At the rev-vdW-DF2//PBE0-D3(BJ) level, the gas-phase reaction Al(N(CH3)2)F2 → AlF2 + N(CH3)2 (remark: not checked against measurements) shows a reaction enthalpy Δ$_r$H at T = 298 K of 359.8 kJ/mol.

According to ωB97M-V//PBE0-D3(BJ), the gas-phase reaction Al(CH3CH(CH2)CH3)Br2 → Al(CH3)Br2 + CH3CHCH2 (remark: not checked against measurements) has a reaction enthalpy Δ$_r$H at T = 298 K of 80.5 kJ/mol.

At the PBE0-D3(BJ) level, the gas-phase reaction SiH3(NEt2) → SiH3(NHEt) + C2H4 (remark: not checked against measurements) shows a reaction enthalpy ΔH$_r$ at T = 298 K of 85.6 kJ/mol and a reaction entropy at a temperature of 298 K and a pressure of 1 bar of 163 J/(mol K).

At the CCSD(T)//PBE0-D3(BJ) level, the gas-phase reaction TaBr5 + NH3 → TaBr4(NH2) + HBr (remark: not checked against measurements) shows a reaction enthalpy ΔH$_r$ at T = 298 K of 14.7 kJ/mol.

At the PBE0-D3(BJ)//ωB97X-D3(BJ) level, the gas-phase ligand exchange Mo(N(CH3)2)4 + SiH2Cl2 → Mo(N(CH3)2)3Cl + SiH2ClN(CH3)2 (remark: not checked against measurements) shows an enthalpy change of the reaction at 298 K of -43.3 kJ/mol.

According to ωB97M-V//ωB97X-D3(BJ), the gas-phase ligand exchange Ru(EtCp)(dmpd) + AlH3 → RuH(dmpd) + AlH2(EtCp) (dmpd: 2,4-dimethylpentadienyl) (remark: not checked against measurements) has an enthalpy change of the reaction at 298 K of 218.1 kJ/mol, a Gibbs free energy of the products relative to the reactants at 100 °C and 1 bar of 196.2 kJ/mol, a Gibbs free energy of the products relative to the reactants at 200 °C and 1 bar of 190.1 kJ/mol, a Gibbs free energy of the products relative to the reactants at 300 °C and 1 bar of 183.9 kJ/mol and a Gibbs free energy of the products relative to the reactants at 400 °C and 1 bar of 177.7 kJ/mol.

According to ωB97M-V//ωB97X-D3(BJ), the gas-phase reaction HfCpCl3 + SiCl(OSiH3)3 → HfCl4 + Si(OSiH3)3(cyclo[CHCHCHCHCH]) (second reactant: a molecular model of a chloride; surface modeled: silica) (remark: not checked against measurements) has an enthalpy change of the reaction at 298 K of 89.2 kJ/mol, a Gibbs free energy of the products relative to the reactants at 100 °C and 1 bar of 101.6 kJ/mol, a Gibbs free energy of the products relative to the reactants at 200 °C and 1 bar of 104.3 kJ/mol, a Gibbs free energy of the products relative to the reactants at 300 °C and 1 bar of 106.9 kJ/mol and a Gibbs free energy of the products relative to the reactants at 400 °C and 1 bar of 109.4 kJ/mol.

At the ωB97M-V//PBE0-D3(BJ) level, the gas-phase reaction MoCl4(PMe3)2 + SiH4 → MoHCl3(PMe3)2 + SiH3Cl (remark: not checked against measurements) shows a reaction enthalpy ΔH$_r$ at T = 298 K of 9.0 kJ/mol, a reaction Gibbs free energy at 298 K and 1 bar of 6 kJ/mol, a reaction Gibbs free energy at 500 K and 1 bar of 4 kJ/mol and a reaction Gibbs free energy at 700 K and 1 bar of 1 kJ/mol.

According to PBE0-D3(BJ), the gas-phase reaction InH2(vinyl) → InH3 + C2H2 (remark: not checked against measurements) has a reaction enthalpy ΔH$_r$ at T = 298 K of 176.4 kJ/mol and a reaction entropy at a temperature of 298 K and a pressure of 1 bar of 119 J/(mol K).

According to CCSD(T)//PBE0-D3(BJ), the gas-phase reaction SnH3(OMe) → SnH2 + MeOH (remark: not checked against measurements) has a reaction enthalpy ΔH$_r$ at T = 298 K of 87.5 kJ/mol.

According to ωB97M-V//ωB97X-D3(BJ), the bimolecular gas-phase exchange HfI$_4$ + Al(CH$_3$)$_2$Cl → HfClI$_3$ + Al(CH$_3$)$_2$I (remark: not checked against measurements) has an enthalpy change of the reaction at 298 K of -3.9 kJ/mol, a Gibbs free energy of the products relative to the reactants at 100 °C and 1 bar of -10.5 kJ/mol, a Gibbs free energy of the products relative to the reactants at 200 °C and 1 bar of -12.5 kJ/mol, a Gibbs free energy of the products relative to the reactants at 300 °C and 1 bar of -14.4 kJ/mol and a Gibbs free energy of the products relative to the reactants at 400 °C and 1 bar of -16.5 kJ/mol.

At the r²SCAN-D4//ωB97X-D3(BJ) level, the gas-phase reaction C6H5NH2 + Si(OCH3)(OSiH3)3 → CH3OH + Si(OSiH3)3(NHC6H5) (second reactant: a molecular model of a methoxy group; surface modeled: silica) (remark: not checked against measurements) shows an enthalpy change of the reaction at 298 K of 42.5 kJ/mol.

At the RPBE//PBE0-D3(BJ) level, the gas-phase reaction CH3C(O)CHCO → CH3C(CH)O + CO (remark: not checked against measurements; a ground state's spin is unsure) shows a reaction enthalpy Δ$_r$H at T = 298 K of 317.5 kJ/mol.

According to PBE0-D3(BJ), the gas-phase reaction Mn(MeCp)(CO)3 + HF → MnF(CO)3 + MeCpH (remark: not checked against measurements) has a reaction enthalpy ΔH$_r$ at T = 298 K of 183.6 kJ/mol and a reaction entropy at a temperature of 298 K and a pressure of 1 bar of 57 J/(mol K).

At the CCSD(T)//ωB97X-D3(BJ) level, the gas-phase ligand exchange AlF3 + BH3 → AlHF2 + BH2F (remark: not checked against measurements) shows an enthalpy change of the reaction at 298 K of 22.1 kJ/mol.

At the PBE0-D3(BJ) level, the gas-phase reaction Hf(MeCp)2Me(OMe) + NH3 → Hf(MeCp)2Me(NH2) + MeOH (remark: not checked against measurements) shows a reaction enthalpy ΔH$_r$ at T = 298 K of 60.7 kJ/mol and a reaction entropy at a temperature of 298 K and a pressure of 1 bar of 11 J/(mol K).

At the optB88-vdW//PBE0-D3(BJ) level, the gas-phase reaction Al(CH3CH2CH2CH2)(CH3)2 → AlH(CH3)2 + CH3CH2CHCH2 (remark: the same calculation in ωB97M-V missed its lab check) shows a reaction enthalpy Δ$_r$H at T = 298 K of 105.4 kJ/mol.

At the ωB97M(2)//PBE0-D3(BJ) level, the gas-phase reaction cyclo[C(CH2CH3)(SiH3)CHCHCHCH] → EtCp + SiH3 (remark: not checked against measurements) shows a reaction enthalpy Δ$_r$H at T = 298 K of 287.7 kJ/mol.

At the ωB97M-V//ωB97X-D3(BJ) level, the gas-phase reaction HCl + Si(NH2)(OSiH3)3 → NH3 + SiCl(OSiH3)3 (second reactant: a molecular model of an amino group on oxide; surface modeled: silicon oxynitride) (remark: not checked against measurements) shows an enthalpy change of the reaction at 298 K of -28.9 kJ/mol, a Gibbs free energy of the products relative to the reactants at 100 °C and 1 bar of -32.1 kJ/mol, a Gibbs free energy of the products relative to the reactants at 200 °C and 1 bar of -32.3 kJ/mol, a Gibbs free energy of the products relative to the reactants at 300 °C and 1 bar of -32.1 kJ/mol and a Gibbs free energy of the products relative to the reactants at 400 °C and 1 bar of -31.7 kJ/mol.

According to optB88-vdW//PBE0-D3(BJ), the gas-phase reaction P(CH3)3 → P(CH3)2 + CH3 has a reaction enthalpy Δ$_r$H at T = 298 K of 294.5 kJ/mol.

At the CCSD(T)//PBE0-D3(BJ) level, the gas-phase reaction In(OEt)3 + HF → InF(OEt)2 + EtOH (remark: not checked against measurements) shows a reaction enthalpy ΔH$_r$ at T = 298 K of -21.4 kJ/mol.

At the CCSD(T)//PBE0-D3(BJ) level, the gas-phase reaction La(NEtMe)3 + H2O → La(NEtMe)2(OH) + HNEtMe (remark: not checked against measurements) shows a reaction enthalpy ΔH$_r$ at T = 298 K of -70.0 kJ/mol.

At the optB88-vdW//PBE0-D3(BJ) level, the gas-phase reaction SiI3N(C(CH3)(NCH(CH3)2))(CH(CH3)2) → SiI2N(C(CH3)(NCH(CH3)2))(CH(CH3)2) + I shows a reaction enthalpy Δ$_r$H at T = 298 K of 226.0 kJ/mol.

At the PW6B95-D3(BJ)//ωB97X-D3(BJ) level, the gas-phase reaction MoOF4 + cyclo[CH2SiH2CH2SiH2] → MoO(CH2SiH2CH2SiH2F)F3 (second reactant: a molecular model of a carbosilane ring of two Si; surface modeled: a low-k organosilicate) (remark: not checked against measurements) shows an enthalpy change of the reaction at 298 K of -115.2 kJ/mol.